Calculated properties

| Formula | Space group | System | Functional | Binding energy of one added F atom [eV] | Volume that one added F atom takes up [Å³] | Change of the cell's net moment with one F atom added [μB] |
|---|---|---|---|---|---|---|
| Ba3Ca3SnBi2 | P-62m | interstitial F | r2SCAN+rVV10 | 6.10 | 6.4 | -0.99 |